DFT results

When TaVW [Imma] is calculated with r²SCAN, the volume is 16.1 Å³ per atom.